Calculated properties

hybrid DFT (HSE06) gives Al on B's site next to Be on B's site in h-BN (P63/mmc) (at the measured lattice, charge +1, spin 1, about C1 symmetry, nucleus: B with 3 N at 1.42 to 1.44 Å, 1.42 Å from the atom with the most spin) (remark: in a test radical the isotropic part was over 25% off the all-electron value) a ¹¹B Fermi contact term A_iso of -11.7 MHz and a dipolar hyperfine coupling T of ¹¹B (A∥ = a_iso + 2T) of 1.95 MHz.
DD-PBE0 on HSE06 geometries gives a pair made of a substitutional Al impurity at the Mg site and a substitutional B impurity at the Mg site in MgO (charge +1, spin 1/2, about Cs symmetry, nucleus: B with 3 O at 1.53 Å and 3 Mg at 2.53 Å, part of the defect and with the most spin) a ¹¹B Fermi contact term A_iso of 667 MHz, a dipolar hyperfine coupling T of ¹¹B (A∥ = a_iso + 2T) of 39.3 MHz, a nuclear quadrupole coupling constant of ¹¹B of -1.61 MHz and a spin density integrated over the atom's Voronoi cell of 0.675 electrons.
hybrid DFT (HSE06) predicts that a pair made of a substitutional B impurity at the Ga site and a Ga interstitial in GaN (charge 0, spin 1/2, about Cs symmetry, nucleus: B with 1 N at 1.32 Å and 2 Ga at 2.00 to 2.02 Å, part of the defect, 1.32 Å from the atom with the most spin) (remark: in a test radical the isotropic part was over 25% off the all-electron value) has a ¹¹B Fermi contact term A_iso of -25.8 MHz and a dipolar hyperfine coupling T of ¹¹B (A∥ = a_iso + 2T) of 17.0 MHz.
PBEsol on HSE06 geometries gives a pair made of a substitutional Al impurity at the Si site and a substitutional B impurity at the C site in 3C-SiC (F-43m, #216) (3C polytype, charge -1, spin 1/2, about C3v symmetry, nucleus: B with 3 Si at 1.91 Å and 1 Al at 2.13 Å, part of the defect and with the most spin) a ¹¹B Fermi contact term A_iso of 18.4 MHz, a dipolar hyperfine coupling T of ¹¹B (A∥ = a_iso + 2T) of 26.9 MHz, a nuclear quadrupole coupling constant of ¹¹B of 2.07 MHz and a spin density integrated over the atom's Voronoi cell of 0.413 electrons.
PBEsol on HSE06 geometries predicts that a pair made of a substitutional B impurity at the Ga site and a vacant Ga site in GaAs (charge -1, spin 1, about Cs symmetry, nucleus: B with 4 As at 2.12 to 2.16 Å, part of the defect, 2.12 Å from the atom with the most spin) has a ¹¹B Fermi contact term A_iso of -1.29 MHz, a dipolar hyperfine coupling T of ¹¹B (A∥ = a_iso + 2T) of 0.47 MHz, a nuclear quadrupole coupling constant of ¹¹B of -0.34 MHz and a spin density integrated over the atom's Voronoi cell of 0.015 electrons.